First-principles data

Compound, Case, Method, Remark, Initial-state In 1s core-level binding energy shift relative to the In average in the defect-free film [eV], Change in the atom's initial-state In 1s binding energy on introducing the defect [eV]
non-crystalline InGaZnO₄ formed by cooling at 270 kelvin per picosecond, "In atom (bonded to 5 O; 3.23 Å from the defect) at an O vacancy holding two H (charge 0; as two H on metals; the missing O was bonded to 2 In and 2 Ga; nearest metals Ga at 1.8 Å, In at 2.1 Å, Ga at 2.4 Å, In at 2.5 Å and In at 3.6 Å)", r2SCAN meta-GGA, not checked against measurements; a learned potential made the glass; with the core hole its sign may differ, 0.46, -0.05